DFT results

SiCl* + H* -> HCl* + Si* step on the Ni(111) slab / RPBE//rev-vdW-DF2 (remark: not checked against measurements) / ΔE_rxn (species adsorbed separately) 1.80 eV